1. W2TiSi2C5 in R3m, substitutional Ge impurity at the Si site (site 2 of 2), 1/8 substitution: PBEsol substitution energy 1.2 eV